First-principles data

Compound, Space group, System, Method, Remark, Result
tetragonal Ta3W4Cr, "P4/mmm, no. 123", -, SOGGA, -, DOS within ~0.2 eV of E_F 0.500 states/eV per atom
orthorhombic WPt2Ge3(010) surface, "Pmc21, no. 26", 9.3 Å film, DFT-r2SCAN, -, vacuum work function 4.70 eV
2H-YCuO2, "P63/mmc, no. 194", "silicon at the copper position, 12.5% Si", HSEsol, -, calculated ε(lowest unoccupied) − ε(highest occupied) 0.770 eV; net magnetic moment of the simulation cell (spin only) 1 Bohr magnetons; largest single-site spin moment (m_max) 0.098 Bohr magnetons
monoclinic Ti2Te3(010) surface, "C2/m, no. 12", 7.5 Å film, HSE12s, -, VBM depth below vacuum 4.93 eV
monoclinic ordered Cd0.25Zn0.75Se0.5Te0.5(010) surface, "Cm, no. 8", 8.4 Å film, DFT-HSE06, -, VBM depth below vacuum 6.10 eV
tetragonal WSi2C3(100) surface, "I-4m2, no. 119", 9.3 Å film, DFT-HSE06, doubtful: it includes the strain energy of another functional's geometry, surface energy 1.60 J/m^2
tetragonal ZrO2, -, "tellurium at the zirconium position, 1 in 8", DFT-r2SCAN, doubtful: it includes the strain energy of another functional's geometry, energy of substitution 9.00 eV
tetragonal Ti6RuCo3Cu2, "P4mm, no. 99", "silver at the ruthenium position, 1 in 4", DFT-r2SCAN, doubtful, energy of substitution 2.48 eV
rhombohedral Ba2Au3, "R-3m, no. 166", -, PET-OMAD-S (machine-learned potential), without LO-TO splitting, maximum zone-center phonon frequency (no LO-TO splitting) 117 1/cm
MnCo4, I4/m, "(110) surface, 3.9 Å film", BEEF-vdW, doubtful: it includes the strain energy of another functional's geometry, surface energy 2.36 J/m^2
monoclinic HfNbNiSi2, "C2/m, no. 12", "neutral missing hafnium atom, 30-atom cell", DFT-PBEsol, -, DOS within ~0.4 eV of E_F 0.509 states/eV per atom
MgCdO2, Pmmn, "(010) surface, 9.0 Å film", r2SCAN+D3(BJ), -, calculated bandgap energy 1.94 eV
rhombohedral PtPdAgB, "R3m, no. 160", -, DFT-r2SCAN, -, DOS within ~0.4 eV of E_F 0.224 states/eV per atom
hexagonal Nb2CoNi3(10-10) surface, "P63/mmc, no. 194", 4.1 Å film, DFT-r2SCAN, doubtful, surface energy 2.41 J/m^2
tetragonal Tl2ZnSnSe4, "I-42m, no. 121", -, BEEF-vdW, -, calculated smallest valence-to-conduction band gap at the same k-point 0.699 eV
orthorhombic Sr2Mg5In3, "C222, no. 21", -, DFT-PBEsol, -, DOS within ~0.4 eV of E_F 0.463 states/eV per atom